[Sc(NH3)(OH)(H2O)4]²⁺(aq), singlet with an octahedral ligand arrangement by B3LYP-D4/C-PCM with 12 explicit outer waters → average Sc–N(NH₃) bond distance 2.288 angstrom, mean Sc–OH bond distance 1.982 angstrom, ⟨r(Sc–OH2)⟩ 2.165 angstrom, number of hydrogen bonds accepted from the solute by outer-shell water molecules 8, n_HB accepted from outer-shell waters 2